Calculated properties

Within GGA-PBEsol, tetragonal Ge₂SeTe [P4/mmm] is found to have a polycrystalline shear modulus in the Voigt-Reuss-Hill approximation of 38.62 GPa, an isotropic Young's modulus in the Voigt–Reuss–Hill (VRH) scheme of 92.72 GPa, a C11 of 105.7 GPa, a C12 of 50.60 GPa, a C13 of -1.95 GPa and a C33 of 159.6 GPa.
rhombohedral Y₂SbTe [R3̄m] was studied in MACE-MPA-0 (machine-learned potential), where its V/N equals 29.8 Å^3/atom.
Within r²SCAN, monoclinic PdNiSr₂S₄ [C2/m] is found to have a density ρ of 4.309 g/cm³, a mean distance to the closest neighbouring atom of 2.441 Å, a lattice parameter along the a axis of 10.05 Å, a b-axis length of 6.630 Å, a lattice constant c of 5.419 Å and a β angle of the conventional unit cell of 91.43 deg.
Within r2SCAN+D3(BJ), rhombohedral Al₃In₂NP₄ [R3m] is found to have a calculated electronic band gap of 0.15 eV.